Computed values

When an YNiSi₃(100) slab (Cmmm, no. 65) (d_slab = 7.8 Å) is calculated with DFT-PBEsol, the average distance from each atom to its closest neighbor is 2.395 Å, the film thickness t from the outermost nuclear positions is 6.082 Å and the min. internuclear distance is 2.209 Å.

When a Ga₂AlAs₃(010) slab (Imm2, no. 44) (d_slab = 6.0 Å) is calculated with PBE+D3(BJ), the calculated band gap is 0.23 eV.

When a F dopant on an O site (FO) in Na₂MoO₄ (I4₁/amd, no. 141) (substitution level 1/16) is calculated with DFT (r2SCAN), the substitution energy E_sub is 0.57 eV.

We ran PBE+D3(BJ) on Al₂SeS (R3m, no. 160) and found that its cell parameter a is 3.637 Å and its c is 47.95 Å.

We ran DFT-PBEsol on a SrSi₂(112̄0) slab (R3̄m, no. 166) (d_slab = 7.8 Å) and found that its mean density of states in a window of roughly ±0.2 eV centred on EF is 0.493 states/eV per atom.

We ran PBE+D3(BJ) on HfSnS3Se (Cm) and found that its cell parameter a is 13.21 Å, its b-axis length is 3.667 Å, its c is 6.447 Å, its crystallographic density Dx is 5.664 g cm⁻³, its average distance from each atom to its closest neighbor is 2.574 Å and its cell angle beta (conventional cell) is 117.5 degrees.

When a neutral vacant S site (VS) (next to 3 Sn) in SnReS₄ (P6̄m2, no. 187) (24-atom supercell) is calculated with DFT-PBE, the mean density of states in a window of roughly ±0.4 eV centred on EF is 0.492 states/eV per atom.

We ran DFT (LDA) on Tl₂Ti₂AsPSe₁₀ (Cm, no. 8) and found that its calculated band gap is 0.50 eV.